Calculated properties

- wurtzite GaN (P63mc), As on N's site next to Be on Ga's site, charge +1, Cs symmetry, local vibrational mode: the 7th highest of 7, in a phonon gap: r2SCAN meta-GGA (remark: the structure may be metastable in r2SCAN; the structure changed as it relaxed) share of the mode's kinetic energy (on an N 1.71 Å from the defect's Be) 0.31, share of the mode's kinetic energy (on the defect's Be) 0.13, share of the mode's kinetic energy (on an As 2.31 Å from the defect's Be) 0.10, share of the mode's kinetic energy (on an N 1.70 Å from the defect's Be, the higher in share of 2 such) 0.08, share of the mode's kinetic energy (on a nearby Ga) 0.07, share of the mode's kinetic energy (on an N 1.70 Å from the defect's Be, the lower in share of 2 such) 0.04
- 4H-SiC (#186), C-As pair (Cᵢ–As_Si), 4H polytype, charge 0, Cs symmetry, local vibrational mode: the highest of 2, mainly a stretch of C-C: r2SCAN meta-GGA share of the mode's kinetic energy (on the defect's C) 0.56, share of the mode's kinetic energy (on a C 1.40 Å from the defect's C) 0.42, angle of the motion from the c axis (for the defect's C) 53 degrees